Compound & Theory & Remark & Energy change on dissociation at 0 K [eV] \\
\hline
gas-phase dissociation Hf(NEt2)2⁺ (rearranged) → Hf(NEt2) + NEt2⁺ (rearranged) & ωB97M-V//ωB97X-D3(BJ) & not checked against measurements & 3.61 \\